Crystal & System & Functional & Remark & Result \\
\hline
V_O in a-In-Ga-Zn-O (In:Ga:Zn = 4:2:3) & mean across samples & r2SCAN + transition-state theory & a learned potential made the glass; not checked against measurements & log10 of the defect's diffusivity in cm²/s (at 100 °C, Fermi level at the conduction band minimum, with trapping at charge 0) -18.9; log10 of the defect's diffusivity in cm²/s (at 200 °C, Fermi level at the conduction band minimum, with trapping at charge 0) -15.2; log10 of the defect's diffusivity in cm²/s (at 300 °C, Fermi level at the conduction band minimum, with trapping at charge 0) -12.8; log10 of the defect's diffusivity in cm²/s (at 400 °C, Fermi level at the conduction band minimum, with trapping at charge 0) -11.1 \\
Mo(110) with half a monolayer of O adsorbed at three-fold hollows in a (2×1) pattern & Si atom (bonded to 4 F, and to O of the surface) of intact adsorbed SiF4, adsorbed at a surface density of 0.89 × 10¹⁴ per cm² & r2SCAN on r2SCAN+rVV10 geometries & partly dissociated, with a bond stretched by over 18%; at best metastable, as a reacted form is lower & Bader charge of Si (ground state) 3.27 e; Bader charge of Si (with the core hole, counting its charge) 3.49 e; adsorbate's gain of Bader electrons with the core hole (which overstates the charge transfer) 0.41 \\